DFT results

Q: What does SevenNet-l3i5 (machine-learned potential) give for Al₂TaZn (P4/mmm, No. 123)?
A: The B_0 is 125 GPa.